Simulation summary

| crystal | space group | case | method | remark | result |
|---|---|---|---|---|---|
| Sr₂HgF₆ | Immm | - | PBEsol | doubtful | hole eff. mass (directional harmonic avg.) 3.319 m₀ |
| KLiZnTe₂ | I4̄m2 | - | PBEsol | doubtful | hole eff. mass (directional harmonic avg.) 0.633 m₀ |
| At₂I | C2 | - | rVV10 | doubtful | hole eff. mass (directional harmonic avg.) 1.787 m₀ |
| Lu2Zr2O7 | C2/m | - | r2SCAN+rVV10 | - | hole eff. mass (directional harmonic avg.) 1.996 m₀ |
| AgMg₂BO₄ | I4̄2m | - | r²SCAN | - | hole eff. mass (directional harmonic avg.) 1.362 m₀ |
| Ba2Nb2O7 | C2/m | - | BEEF-vdW | doubtful | hole eff. mass (directional harmonic avg.) 3.133 m₀ |
| BaAg₂Te₂ | P3̄m1 | - | r²SCAN | - | hole eff. mass (directional harmonic avg.) 0.256 m₀ |
| Mg₂NBr | R3m | - | v2-sregTM | - | hole eff. mass (directional harmonic avg.) 0.802 m₀ |
| Li₂MgCl₂Br₂ | Cmmm | - | MS1 | doubtful | hole eff. mass (directional harmonic avg.) 1.013 m₀ |
| CdGa₂Se₃Te | P1 | - | r²SCAN | - | hole eff. mass (directional harmonic avg.) 0.345 m₀ |
| Sr₃OS₂ | P3̄m1 | - | LDA | - | hole eff. mass (directional harmonic avg.) 0.580 m₀; G_H 39.58 GPa; aggregate Young's modulus Y (VRH) 99.18 GPa; stiffness matrix element C11 110.0 GPa; stiffness matrix element C12 45.55 GPa |
| ordered Mg₀.₂Zn₀.₈S₀.₄Se₀.₆ | R3m | - | r2SCAN+rVV10 | - | hole eff. mass (directional harmonic avg.) 0.388 m₀ |
| LiBeP | P4/nmm | uniaxial strain ε = +1.5% along [001] | PBEsol | - | hole eff. mass (directional harmonic avg.) 0.354 m₀; strain energy 0.830 meV per atom; σ_uniaxial (tensile > 0) 1.594 GPa |
| Li₃NbSeTe₃ | R3m | - | r2SCAN+D3(BJ) | - | hole eff. mass (directional harmonic avg.) 0.399 m₀ |
| LiYSe₂ | P3m1 | - | v2-sregTM | - | hole eff. mass (directional harmonic avg.) 0.506 m₀ |
| Sr₂AgAs | Fm3̄m | - | HSE06 | doubtful: the gap is so narrow that the bands may be inverted | hole eff. mass (directional harmonic avg.) 0.103 m₀ |
| Zn2AlGa3O8 | R-3m | - | r²SCAN | doubtful | hole eff. mass (directional harmonic avg.) 1.808 m₀ |
| Al₄NP₂As | Pmm2 | - | HLE17 | doubtful | hole eff. mass (directional harmonic avg.) 0.460 m₀ |
| ordered In₀.₆Ga₀.₂Al₀.₂Sb | Cm | - | TM | doubtful: the cell isn't fully relaxed | hole eff. mass (directional harmonic avg.) 0.072 m₀ |
| ordered Sn₀.₂₅Ge₀.₅Si₀.₂₅S₂ | P4̄ | - | PBEsol | doubtful | hole eff. mass (directional harmonic avg.) 0.621 m₀ |
| BaHfAs₂O₈ | C2/m | - | HSE06 | doubtful | hole eff. mass (directional harmonic avg.) 3.738 m₀ |
| Be3ZnS3Se | P3m1 | - | r²SCAN | - | hole eff. mass (directional harmonic avg.) 0.549 m₀ |
| SrGeF₆ | Fm3̄m | - | r²SCAN | doubtful | hole eff. mass (directional harmonic avg.) 6.625 m₀ |
| Zn4SiGeO8 | F-43m | - | PBEsol+U | doubtful | hole eff. mass (directional harmonic avg.) 1.262 m₀ |
| NaZnCdGaO₄ | I4̄ | - | PBEsol+U | - | hole eff. mass (directional harmonic avg.) 0.607 m₀; G_H 27.82 GPa; aggregate Young's modulus Y (VRH) 76.16 GPa; maximum phonon frequency at Γ (simulation cell) 632.3 1/cm; enthalpy of mixing ΔH_mix from the I4̄2m end members NaCd₂GaO₄ and NaZn₂GaO₄ -6.25 meV per atom; isotropic Poisson ratio (VRH) 0.368 |
| Mg₂KInS₄ | I4̄2m | - | r²SCAN | doubtful | hole eff. mass (directional harmonic avg.) 1.202 m₀ |
| Na₂BeS₂ | Ibam | - | mBEEF | - | hole eff. mass (directional harmonic avg.) 2.278 m₀ |
| B₃N₂P | C222 | - | PBEsol | - | hole eff. mass (directional harmonic avg.) 0.377 m₀; G_H 248.0 GPa; aggregate Young's modulus Y (VRH) 569.2 GPa; isotropic Poisson ratio (VRH) 0.147; Vickers hardness (empirical model) 37.45 GPa |
| ordered LiMg₀.₅Zn₀.₅As | P4̄m2 | - | PBEsol | - | hole eff. mass (directional harmonic avg.) 0.320 m₀; G_H 22.78 GPa; aggregate Young's modulus Y (VRH) 57.97 GPa; stiffness matrix element C11 105.0 GPa; stiffness matrix element C12 3.87 GPa |
| Cd2HgZnSe4 | Pmm2 | - | PBEsol+D3(BJ) | - | hole eff. mass (directional harmonic avg.) 0.107 m₀ |
| BeLi2Cl4 | I-42m | - | r2SCAN+SOC | doubtful | hole eff. mass (directional harmonic avg.) 3.120 m₀ |
| AcAg₂BSe₂S₂ | C2 | - | r²SCAN | - | hole eff. mass (directional harmonic avg.) 0.412 m₀; enthalpy of mixing ΔH_mix from the I222 end members AcAg₂BS₄ and AcAg₂BSe₄ 3.935 meV per atom |